Computed values

1. Zr2NbTaN4 [Pmm2]: PBEsol incompressibility 303 GPa
2. L12 TiNi3 [Pm-3m]: HSE06 incompressibility 212 GPa
3. CaAuZn3 [I4mm]: PBEsol incompressibility 71 GPa
4. FrCs3I4 [Cmmm]: PBEsol incompressibility 10 GPa